Task: estimate the HISS result for a boron-on-carbon substitution (BC) in ZnC (space group P-3m1, trigonal) (1 out of 18).
Answer: density of states within about 0.4 eV of the Fermi energy 0.121 states/eV per atom

Q: What does HSE give for a neutral nitrogen interstitial (N<sub>i</sub>) in ZrSc<sub>3</sub> (space group C2/m, monoclinic) (Sc-rich environment, 32 atoms per supercell) (remark: doubtful: it includes the strain energy of another functional's geometry)?
A: The E<sub>form</sub> is -3.90 eV.

Task: estimate the r²SCAN result for the In<sub>2</sub>MgSe<sub>4</sub>(101) surface (space group I-42m, tetragonal) (film 15.5 angstroms in thickness).
Answer: E<sub>surf</sub> 0.49 J/m2

Q: What does HSEsol give for the Sn<sub>4</sub>Au<sub>3</sub>(100) surface (space group C2/m, monoclinic) (film 11.3 angstroms in thickness)?
A: The density of states within about 0.2 eV of the Fermi energy is 0.332 states/eV per atom.

Q: What does GGA-PBEsol give for BPSe<sub>4</sub> (space group I-4, tetragonal)?
A: The elastic stiffness c13 is 28.98 GPa, the elastic stiffness c33 is 51.46 GPa, the elastic stiffness c44 is 34.09 GPa, the VRH Poisson's ratio is 0.228, the v<sub>L</sub> (polycrystal) is 3.603 km s⁻¹ and the shear sound speed (polycrystalline) is 2.138 km s⁻¹.

Q: What does HISS give for the Ru<sub>3</sub>V(10-10) surface (space group P6<sub>3</sub>/mmc, hexagonal) (film 9.3 angstroms in thickness)?
A: The computed VBM–CBM gap is 0.00 eV.

Task: estimate the GGA-PBEsol result for a neutral O vacancy (site 3 of 4) in LaPO4 (space group P21/c) (24-atom cell, from the pure elements).
Answer: E<sub>form</sub> 4.69 eV

Task: estimate the GGA-PBEsol result for TiV2Pt9 (space group P4/mmm).
Answer: density of states within about 0.4 eV of the Fermi energy 0.890 states/eV per atom, spin polarisation in the vicinity of the Fermi level 59.67 % and largest local spin magnetic moment μ<sub>spin</sub> 1.468 μ_B

Q: What does PBEsol+DMFT give for Co<sub>8</sub>Ta<sub>3</sub>Ti (space group P-4m2, tetragonal)?
A: The maximum PM-phase persistent d-shell moment is 0.289 μ_B and the highest instantaneous on-site magnetic moment of the d electrons is 1.621 μ_B.

Q: What does GGA-PBEsol give for I substituting for Te (next to 3 Ge and 3 Te) in GeSb2Te4 (space group R-3m) (under +1.5% of biaxial strain in the (0001) plane (on the ordered crystal's own axes), 6.25% I)?
A: The lattice parameter a is 4.309 Å, the lattice constant c is 38.46 Å, the average distance from the impurity site to the 6 nearest atoms is 3.248 Å and the ΔV<sub>atom</sub>/V<sub>atom</sub> is 0.943 %.

Q: What does GGA-PBEsol give for a neutral nitrogen vacancy (VN) (next to 6 Nb) in Nb<sub>7</sub>TaN<sub>5</sub> (space group Amm2, orthorhombic) (supercell size: 26 atoms)?
A: The density of states within about 0.4 eV of the Fermi energy is 0.611 states/eV per atom.

Task: estimate the GGA-PBEsol result for W<sub>3</sub>Si<sub>5</sub>C<sub>8</sub> (space group Cm, monoclinic).
Answer: density of states within about 0.4 eV of the Fermi energy 0.237 states/eV per atom

Task: estimate the r²SCAN result for the Rh<sub>3</sub>MnSc<sub>2</sub>(010) surface (space group Cmmm, orthorhombic) (film 19.7 angstroms in thickness).
Answer: net magnetic moment μ 0.76 Bohr magnetons per atom

Task: estimate the HSE result for a neutral gallium vacancy (VGa) in GaNi<sub>2</sub>GeO<sub>6</sub> (space group R3, rhombohedral) (40-atom supercell, elemental reference states) (remark: doubtful: it includes the strain energy of another functional's geometry).
Answer: E<sub>form</sub> 6.88 eV

Task: estimate the vdW-DF3-opt2 result for BiMg<sub>2</sub>Li<sub>2</sub>As (space group P-4m2, tetragonal).
Answer: computed widest band gap in the vicinity of the Fermi level 0.560 eV and computed highest occupied to lowest unoccupied eigenvalue gap 0.560 eV

Q: What does r²SCAN give for Al<sub>2</sub>Ga<sub>4</sub>PSb<sub>4</sub>As (space group P1, triclinic)?
A: The formation enthalpy is -0.29 eV/atom.

Task: estimate the MACE-MPA-0 (machine-learned potential) result for Au<sub>4</sub>W (space group I4/m, tetragonal).
Answer: elastic stiffness c44 56.03 GPa, highest phonon frequency at q = 0 for the cell used in the calculation 146.1 cm⁻¹, VRH Poisson's ratio 0.389, v<sub>L</sub> (polycrystal) 3.516 km s⁻¹, shear sound speed (polycrystalline) 1.498 km s⁻¹ and Debye temperature Θ<sub>D</sub> from the average sound velocity 195.5 K

Q: What does HSE give for the (100) surface of Zr5Cu2Al (space group I4/mmm) (8.6 Å film) (remark: doubtful: it includes the strain energy of another functional's geometry)?
A: The E<sub>surf</sub> is 1.67 J/m2.

Task: estimate the MVS result for orthorhombic Cr<sub>2</sub>B.
Answer: density of states within about 0.4 eV of the Fermi energy 0.794 states/eV per atom

Q: What does LDA give for MoW<sub>2</sub>NbS<sub>8</sub> (space group Pmm2, orthorhombic)?
A: The density of states within about 0.4 eV of the Fermi energy is 0.295 states/eV per atom.

Q: What does GGA-PBEsol give for Ga<sub>4</sub>V<sub>2</sub>Er (space group I4/mmm, tetragonal)?
A: The formation enthalpy is -0.43 eV/atom.

Task: estimate the GGA-PBEsol result for a neutral indium vacancy (VIn) (site 4 of 7) in In<sub>7</sub>As<sub>3</sub>Sb<sub>4</sub> (space group Cm, monoclinic) (42-atom supercell, elemental reference states).
Answer: E<sub>form</sub> 1.87 eV

Task: estimate the GGA-PBEsol result for an oxygen-on-carbon substitution (OC) in Sc<sub>5</sub>C (space group R-3m, rhombohedral) (1 out of 4).
Answer: substitution energy -5.30 eV

Task: estimate the HSE result for neutral phosphorus on the indium site (PIn) (next to 4 As) in Al<sub>5</sub>In<sub>2</sub>P<sub>2</sub>As<sub>5</sub> (space group Cm, monoclinic) (42-atom supercell, elemental reference states) (remark: doubtful: it includes the strain energy of another functional's geometry).
Answer: E<sub>form</sub> 2.37 eV